{"formula": "tetragonal CuFeOTe", "sg": "P4/nmm, No. 129", "xc": "SCAN", "average DOS within approximately ±0.2 eV of the Fermi level [states/eV per atom]": 0.642, "spin polarisation in the vicinity of the Fermi level [%]": -53.29, "maximum spin magnetic moment on a single atom [μ_B]": 3.712}
{"formula": "tetragonal ordered Ti0.5Zr0.5C", "sg": "P4/mmm, No. 123", "xc": "r²SCAN", "average DOS within approximately ±0.2 eV of the Fermi level [states/eV per atom]": 0.131, "VRH shear modulus G [GPa]": 176.0, "polycrystalline Young's modulus (Hill) [GPa]": 423.6, "C11 [GPa]": 467.7, "C12 [GPa]": 129.4, "C13 [GPa]": 113.2}
{"formula": "trigonal ordered Ta0.5Nb0.5N", "sg": "P3m1, No. 156", "xc": "r²SCAN", "average DOS within approximately ±0.2 eV of the Fermi level [states/eV per atom]": 0.229, "Fermi-surface average of v_F [10⁵ m/s]": 3.346}
{"formula": "cubic RuSi (ruthenium monosilicide)", "sg": "Fm-3m, No. 225", "xc": "PW91", "remark": "doubtful", "average DOS within approximately ±0.2 eV of the Fermi level [states/eV per atom]": 0.284}
{"formula": "trigonal ZrTiVN3", "sg": "P3m1, No. 156", "case": "-1% isotropic strain within the (11-20) plane", "xc": "WC", "average DOS within approximately ±0.2 eV of the Fermi level [states/eV per atom]": 0.485}
{"formula": "rhombohedral Al4C2Sn", "sg": "R3m, No. 160", "xc": "LDA", "average DOS within approximately ±0.2 eV of the Fermi level [states/eV per atom]": 0.229}
{"formula": "FePtMn2", "sg": "F-43m", "xc": "AM05", "average DOS within approximately ±0.2 eV of the Fermi level [states/eV per atom]": 1.235, "Fermi-surface average of v_F [10⁵ m/s]": 1.812, "spin polarisation in the vicinity of the Fermi level [%]": 37.89, "maximum spin magnetic moment on a single atom [μ_B]": 2.841}
{"formula": "tetragonal Ba2InVO6", "sg": "P4/mmm, No. 123", "xc": "PBE", "average DOS within approximately ±0.2 eV of the Fermi level [states/eV per atom]": 0.085}